Calculated properties

Compound & Functional & Energy relative to the P63mc structure [meV/atom] \\
\hline
beta-SiC & MACE-MPA-0 (machine-learned potential) & -1.26 \\